Calculated properties

crystal & space group & theory & net magnetic moment μ [μB/atom] \\
\hline
BeAl2SiO6 & P21/c & DFT-r2SCAN & 0.0 \\
ordered Hg$_{0.5}$Cd$_{0.5}$I$_2$ & #82 & DFT-r2SCAN & 0.0 \\
Al$_{31}$Ir$_3$Os$_5$Fe$_8$ & #25 & DFT-r2SCAN & 0.0 \\
beryllium diphosphide & #15 & DFT-HSE06 & 0.0 \\
Al$_3$LuS$_6$ & #146 & DFT-r2SCAN & 0.0 \\
IrRuSi & #62 & DFT-HSE06 & 0.0 \\